First-principles data

Task: estimate the r2SCAN+rVV10 result for Co substituting for Ni in PdNiF6 in R-3 (1 in 4).
Answer: substitution energy -0.26 eV

Task: estimate the HSE06 hybrid DFT result for Si_Al (next to 11 Al and 1 Ni) in NiAl8 in No. 139 (1/24 substitution) (remark: doubtful).
Answer: substitution energy 0.40 eV

Task: estimate the r2SCAN+D3(BJ) result for As_P (site 2 of 3) in SrP2 in No. 14 (1/24 substitution).
Answer: substitution energy 0.13 eV

Q: What does r2SCAN meta-GGA give for Ta substituting for Zr in Zr2FeAl3 in R-3m (1 in 8)?
A: The substitution energy is 0.68 eV.

Task: estimate the HSE06+D3(BJ) result for Bi_Se (site 1 of 3) in ZrSn3Se8 in No. 10 (1/16 substitution) (remark: doubtful: it includes the strain energy of another functional's geometry).
Answer: substitution energy 1.79 eV

Task: estimate the MACE-MPA-0 (machine-learned potential) result for P_O in spinel zinc gallium oxide in No. 227 (1/16 substitution).
Answer: substitution energy 5.52 eV

Q: What does r2SCAN meta-GGA give for Fe_Cu in infinite-layer SrCuO2 (1/8 substitution) (remark: doubtful: the cells may be in different spin or electronic states, so their differences needn't come from the stated change)?
A: The substitution energy is -1.87 eV.

Task: estimate the HSE06 hybrid DFT result for Ge substituting for Sn in Tl2Sn2S3 in C2/c (1 in 8) (remark: doubtful: it includes the strain energy of another functional's geometry).
Answer: substitution energy 0.42 eV

Q: What does MACE-MPA-0 (machine-learned potential) give for Pb_Si (site 2 of 3) in monocalcium silicate-walstromite (1/6 substitution)?
A: The substitution energy is 7.60 eV.

Q: What does r2SCAN meta-GGA give for Ca substituting for Ag in L12 Pt3Ag in Pm-3m (1 in 8)?
A: The substitution energy is -2.30 eV.

Task: estimate the r2SCAN meta-GGA result for Sn_Al in Pd3Al in No. 140 (1/8 substitution).
Answer: substitution energy 0.78 eV

Q: What does r2SCAN+D3(BJ) give for Te substituting for As (next to 4 In) in In4Ga3As3Sb4 in P1 (1 in 6) (remark: doubtful)?
A: The substitution energy is 0.44 eV.